crystal & space group & functional & result \\
\hline
La2Ni4BiAs3 & No. 115 & DFT (r2SCAN) & band centre from the Fermi level (filled shells, Bi 6s) -11.62 eV; electrons per atom (filled shells, Bi 6p) 3.2; band centre from the Fermi level (filled shells, Bi 6p) -3.99 eV; electrons per atom (filled shells, As 4s) 1.6; band centre from the Fermi level (filled shells, As 4s) -11.58 eV; electrons per atom (filled shells, As 4p) 3.7 \\
Gd2Mn3Cu9P7 & No. 174 & DFT (r2SCAN) & band centre from the Fermi level (filled shells, Cu 3d) -3.92 eV; electrons per atom (filled shells, P 3p) 4.2; band centre from the Fermi level (filled shells, P 3p) -4.66 eV \\
CuGeAs2 & No. 122 & DFT (r2SCAN) & band centre from the Fermi level (filled shells, As 4s) -10.98 eV; electrons per atom (filled shells, As 4p) 3.6; band centre from the Fermi level (filled shells, As 4p) -3.15 eV \\
Cu2HgGeTe2Se2 & No. 5 & r2SCAN+rVV10 & band centre from the Fermi level (filled shells, Se 4p) -3.85 eV \\
EuScAs & No. 139 & DFT (r2SCAN) & band centre from the Fermi level (filled shells, As 4s) -11.06 eV; electrons per atom (filled shells, As 4p) 3.9; band centre from the Fermi level (filled shells, As 4p) -3.06 eV \\
Ag3Bi4S8 & C2/m & DFT (r2SCAN) & band centre from the Fermi level (filled shells, S 3p) -2.85 eV \\
NaMnUSe4 & No. 74 & r2SCAN+rVV10 & band centre from the Fermi level (filled shells, Se 4p) -2.58 eV \\
ScZrCS & No. 186 & DFT (r2SCAN) & band centre from the Fermi level (filled shells, S 3p) -4.74 eV \\
K4Pa3ZrTe8 & No. 166 & r2SCAN+rVV10 & band centre from the Fermi level (filled shells, Zr 4d) -2.32 eV; electrons per atom (filled shells, Te 5s) 1.7; band centre from the Fermi level (filled shells, Te 5s) -11.61 eV; electrons per atom (filled shells, Te 5p) 4.6; band centre from the Fermi level (filled shells, Te 5p) -3.27 eV \\
Sc4AuGeC2 & No. 187 & DFT (r2SCAN) & band centre from the Fermi level (filled shells, Ge 4p) -2.08 eV; electrons per atom (filled shells, C 2p) 3.5; band centre from the Fermi level (filled shells, C 2p) -2.14 eV \\
RbPdPu2S4 & No. 63 & DFT (r2SCAN) & band centre from the Fermi level (filled shells, Pu 5f) -1.01 eV; electrons per atom (filled shells, S 3p) 4.6; band centre from the Fermi level (filled shells, S 3p) -3.29 eV \\
Rb2Au2NpTe4 & No. 12 & r2SCAN+rVV10 & band centre from the Fermi level (filled shells, Np 5f) -1.13 eV; electrons per atom (filled shells, Te 5s) 1.8; band centre from the Fermi level (filled shells, Te 5s) -10.92 eV; electrons per atom (filled shells, Te 5p) 4.6; band centre from the Fermi level (filled shells, Te 5p) -2.23 eV \\
Ca2HfNbAs4 & No. 10 & DFT (r2SCAN) & band centre from the Fermi level (filled shells, As 4p) -2.95 eV \\
La3Sb2Se & Fddd & r2SCAN+rVV10 & band centre from the Fermi level (filled shells, Sb 5p) -2.34 eV; electrons per atom (filled shells, Se 4p) 4.6; band centre from the Fermi level (filled shells, Se 4p) -4.16 eV \\
Ge5SbTe4 & No. 139 & r2SCAN+rVV10 & band centre from the Fermi level (filled shells, Sb 5p) -3.06 eV; electrons per atom (filled shells, Te 5s) 1.8; band centre from the Fermi level (filled shells, Te 5s) -11.49 eV; electrons per atom (filled shells, Te 5p) 4.1; band centre from the Fermi level (filled shells, Te 5p) -3.21 eV \\
YbFe2P2 & No. 139 & DFT (r2SCAN) & band centre from the Fermi level (filled shells, P 3p) -5.01 eV \\